r2SCAN gives Au4Sc (I4/m) a V/N of 17.7 A^3/atom.